First-principles data

| formula | symmetry | functional | remark | enthalpy of formation [eV/atom] |
|---|---|---|---|---|
| tetragonal Co4GePtRu2Si4 | #107 | DFT-r2SCAN | doubtful: it includes the strain energy of another functional's geometry | -0.32 |